Calculated properties

crystal  method  remark  φBn [eV]  φBp [eV]
V2Ga5 on Si(110)  r2SCAN with HSE06 band edges  this method failed its lab check  0.73  0.39
W (110) (Im-3m)/SnSe (100) (Pnma) stack  r2SCAN+rVV10 with HSE06 band edges  this method failed a lab check: a barrier's change between two metals on one substrate  0.62  0.37